Computed values

| crystal | space group | system | functional | remark | energy of formation [eV/atom] |
|---|---|---|---|---|---|
| La2NiSb | Pnma | - | GGA-PBEsol | - | -0.81 |
| Al7GaN4P4 | P1 | - | r2SCAN meta-GGA | - | -0.88 |
| VCu3Ru5 | Imm2 | - | MACE-MPA-0 (machine-learned potential) | - | 0.09 |
| HfCo6Ga5 | Cmmm | - | GGA-PBEsol | - | -0.38 |
| Al2TeSeS3 | Cm | - | SevenNet-0+D3(BJ) (machine-learned potential) | - | -0.62 |
| Ag2CdSiS4 | I-42m | - | GGA-PBEsol | - | -0.47 |
| MgCdSe2 | I-42d | - | r2SCAN+D3(BJ)+SOC | - | -1.10 |
| TaV2Ru | F-43m | - | TM | doubtful: it includes the strain energy of another functional's geometry | -0.25 |
| PtGeS2Se | C2/m | - | rVV10 | - | -0.39 |
| LiYF4 | I41/a | - | SevenNet-l3i5 (machine-learned potential) | - | -3.79 |
| Mg2Co2Si | P4/mbm | - | r2SCAN meta-GGA | - | -0.11 |
| Y3AuZn2 | P-3m1 | - | vdW-DF3-opt2 | doubtful: it includes the strain energy of another functional's geometry | -0.56 |
| titanium tritelluride (TiTe3) | P2_1/m | - | r2SCAN+rVV10 | doubtful: it includes the strain energy of another functional's geometry | -0.58 |
| FeCo3Ni8 | P-31m | - | r2SCAN+rVV10 | - | -0.03 |
| W2Se3Te | Pm | - | SOGGA | doubtful: it includes the strain energy of another functional's geometry | -0.39 |
| Nb6WPt | I4/mmm | - | PET-OMAD-S (machine-learned potential) | - | -0.14 |
| CdHg4Se2Te3 | I-4m2 | - | rMS-RPBEl | doubtful: it includes the strain energy of another functional's geometry | -0.23 |
| GeSbTe3 | P21/m | sheet, 1 layer | r2SCAN+rVV10 | - | 0.00 |
| Cr4Ru8Be3Sn | Pm-3m | - | GGA-PBEsol | - | -0.04 |
| PbBiSbO6 | P312 | - | HSE06 hybrid DFT | - | -1.15 |
| Ru3Ir2Co5 | P3m1 | - | rev-vdW-DF2 | doubtful: it includes the strain energy of another functional's geometry | 0.09 |
| Sn4PbSe5S | C2/m | - | GGA-PBEsol | - | -0.40 |
| YTlSeTe | P-6m2 | - | r2SCAN+rVV10 | - | -1.42 |
| WMo2Cr | F-43m | - | MACE-MPA-0 (machine-learned potential) | - | 0.06 |
| Pd13Sn2 | P-1 | - | DFT-LDA | doubtful: it includes the strain energy of another functional's geometry | -0.27 |
| Cr2AsPS8 | Cm | - | r2SCAN meta-GGA | doubtful: it includes the strain energy of another functional's geometry | -0.54 |
| Li4TeSeO8 | P222_1 | - | MACE-MPA-0+D3(BJ) (machine-learned potential) | - | -1.65 |
| CsKAgSb | Ama2 | - | HSE06 hybrid DFT | doubtful: it includes the strain energy of another functional's geometry | -0.44 |
| RbLiZnO2 | I-4m2 | - | PBEsol+D3(BJ) | doubtful: it includes the strain energy of another functional's geometry | -1.65 |
| RuNi2Al3 | P4/mmm | - | HSE06 hybrid DFT | doubtful: it includes the strain energy of another functional's geometry | -0.80 |
| Pd6SiSb2 | P-62m | - | r2SCAN meta-GGA | - | -0.53 |
| HfZrTa2Si2 | I4mm | - | HSE06 hybrid DFT | doubtful: it includes the strain energy of another functional's geometry | -0.78 |